Simulation summary

With r²SCAN+rVV10, we obtain for C16H20Cu2MgN2O22 [P-1] a spacing between the uppermost valence band and the next one of like spin of 0.04 eV.
Calculations on Fr2TlScCl6 [Fm-3m, No. 225] with r²SCAN+rVV10 shifted to the HSE06 gap yield a n_∞ of 1.79, a high-frequency dielectric constant ε_∞ of 3.21, a refractive index n (λ = 589 nm) of 1.83, a reciprocal dispersive power of 29, a direct absorption onset at α = 1 μm⁻¹ of 4.76 eV and a computed absorption onset relative to the band gap of 0.20 eV.
With DFT (r2SCAN), we obtain for ScMnAu4 [P4/mmm, No. 123] a 3d-projected local density of states at the Fermi level per eV per scandium atom of 0.62, a 3d-projected local density of states at the Fermi level per eV per manganese atom of 0.23 and a 5d-projected local density of states at the Fermi level per eV per gold atom of 0.047.
With DFT (r2SCAN), we obtain for AgCuS [Cmcm, No. 63] an elastic constant C11 of 120 GPa, an elastic constant C12 of 68.9 GPa, an elastic constant C13 of 29.3 GPa, an elastic constant C22 of 103 GPa, an elastic constant C23 of 22.1 GPa and an elastic constant C33 of 53.8 GPa.
Calculations on LaPtSbO6 [P312, No. 149] with hybrid DFT (HSE06) yield a computed smallest direct gap of 4.28 eV, a computed energy gap including spin-orbit interaction of 4.10 eV and a computed lowest direct energy gap with spin–orbit effects of 4.13 eV.
Calculations on Li8AuCd3 [Cm, No. 8] with DFT (r2SCAN) yield a bare intraband plasma frequency ħω_p of 5.76 eV, a lowest unscreened intraband plasma energy over electric-field directions of 5.33 eV, a lowest-energy plasmon of 8.37 eV, a localized surface plasmon resonance quality factor −ε_1/ε_2 at 633 nm of 3.1, a percentage of solar radiation absorbed by an opaque slab of 20 % and a fraction of daylight transmitted by a 10-nm-thick film of 52 %.
With DFT (r2SCAN), we obtain for ordered Hf0.5Ti0.5Pd [P21/m, No. 11] an average volume per atom of 16.8 A^3/atom.
Calculations on Zr6Pd16Al7 [Fm-3m, No. 225] with DFT (r2SCAN) yield a lightness in the CIE L*a*b* color space of 80, a CIE 1976 a* coordinate of 0.00, a CIELAB yellow-blue coordinate b* of 1 and a CIE 1976 a,b chroma of 1.